DFT results

lanthanum zinc oxide La2Zn2O5 [Pnma], O_i center; DFT-HSE06 (remark: further charges may be stable); transition level above valence band (0/-2) 0.35 eV; transition level below conduction band (0/-2) 3.05 eV
Ba3Ni [Cmmm]; r2SCAN+rVV10; calculated layer band gap 0.00 eV
β-Ga2O3 [C2/m], Zn on Ga's site next to a vacancy of O; DFT-r2SCAN; transition level above valence band (+1/-1) 2.22 eV
FeB-type YPt, (100) surface plane, Pt-terminated, with Y beneath; DFT-r2SCAN; work function 3.88 eV
stillwellite-type BaBPO5, (11-20) surface plane, terminated by 2 O, with 2 O, Ba2P2, 2 O, B, O, 2 O and 2 O beneath, from the bulk band edges; DFT-r2SCAN; ionization energy 7.15 eV
strontium magnesium antimonide SrMg2Sb2 [P-3m1], V_Sr center; DFT-HSE06; transition level above valence band (0/-1) 0.04 eV; transition level below conduction band (0/-1) 1.47 eV; transition level above valence band (-1/-2) 0.14 eV; transition level below conduction band (-1/-2) 1.36 eV
Sr6NiIr [C2/m]; r2SCAN+rVV10; nearest neighbours (Sr–Ir) 2.92 Å; nearest neighbours (Sr–Ni) 2.96 Å
Ba4In2Te2S5 [P4/mbm]; r2SCAN+rVV10; calculated least direct gap with spin-orbit coupling 2.28 eV
Lu3B5O12 [Pmna], B vacancy, site 8i at 0.2 0.47 0.85; r2SCAN with HSE06 band edges (remark: further charges may be stable); unpaired electrons (charge +2) 1; unpaired electrons (charge +1) 0.00; unpaired electrons (charge -1) 2; unpaired electrons (charge -2) 1; unpaired electrons (charge -3) 0.00
intermetallic BaMg2Bi2 [P-3m1], H_i center; r2SCAN+rVV10 with HSE06 band edges; transition level above valence band (+1/-1) 0.17 eV; transition level below conduction band (+1/-1) 0.96 eV
Sr5Ge2N6 [C2/c], (001) surface plane, Sr-terminated, with N beneath, from the bulk band edges; DFT-r2SCAN; electron affinity 0.38 eV
Cd3BeSe4 [P-43m], interstitial H, in the growth that favours it most; r2SCAN+rVV10 with HSE06 band edges; formation energy with Fermi level at valence band top (charge +1) 0.56 eV; formation energy with Fermi level at valence band top (charge -1) 3.53 eV
molybdenite (MoS2) [P6_3/mmc], Cl_S–Nb_Mo center; DFT-HSE06; binding energy (positive if they attract) (Cl_S(+1) + Nb_Mo(-1) → Cl_S–Nb_Mo(0)) 0.71 eV; binding energy (positive if they attract) (Cl_S(0) + Nb_Mo(-1) → Cl_S–Nb_Mo(-1)) 0.23 eV
Ca2NF [Fd-3m], F_i center; r2SCAN with HSE06 band edges; unpaired electrons (charge +2) 1; unpaired electrons (charge +1) 0.00; unpaired electrons (charge 0) 1; unpaired electrons (charge -1) 0.00
gamma-Y2Si2O7 [P2_1/c], H_i center, in the growth that favours it most; r2SCAN with HSE06 band edges; formation energy with Fermi level in mid gap 1.40 eV
iron cobalt boride Fe3CoB4 [Pm], (001) surface plane, Fe-terminated, with B beneath; DFT-r2SCAN; work function 3.75 eV